Computed values

At the r2SCAN+D3(BJ)-ATM+SOC level, AcInF6 (space group R-3m) (at 8 GPa) shows a calculated direct band gap of 6.240 eV.
At the HSE06+D3 level, Al2Ca2Se5 (space group #164) shows a calculated direct band gap of 1.709 eV.
At the PBEsol level, InCsBr2 (space group #166) shows a calculated direct band gap of 2.707 eV.
At the HSE06 level, ordered GeS0.4Se0.6 (space group #139) shows a calculated direct band gap of 0.264 eV.
Experiment gives unstrained ZnO (zinc blende, F-43m) a band gap of 3.27 eV. At the HSE06 level, zinc-blende ZnO (+1.12% shear, axes [001] and [110]) shows a calculated direct band gap of 2.208 eV.
At the HSE06 level, InNaMg2Se4 (space group #8) (same cell size and shape as Mg2AgInSe4) shows a calculated direct band gap of 2.077 eV.
At the HISS level, ordered GaP0.75As0.25 (space group #156) ((11-20) biaxial strain, ε = -1%) shows a calculated direct band gap of 2.070 eV.
According to r2SCAN0, Hf2ZrSSe5 (space group #156) (-0.5% strain applied along the [11-20] axis) has a calculated direct band gap of 2.531 eV.
At the r2SCAN0 level, Ge5Si (space group #156) (remark: doubtful: the run may have ended in a false, metastable or unconverged electronic or spin state) shows a calculated direct band gap of 1.891 eV.
At the r²SCAN level, bismuth(III) bromide (BiBr3) (space group #12) shows a calculated direct band gap of 3.064 eV.
According to LDA, Lu4S4TeSe (space group #12) has a calculated direct band gap of 1.891 eV.
At the r2SCANh level, ScInGe2O7 (space group #5) (same cell size and shape as YScGe2O7) shows a calculated direct band gap of 4.276 eV.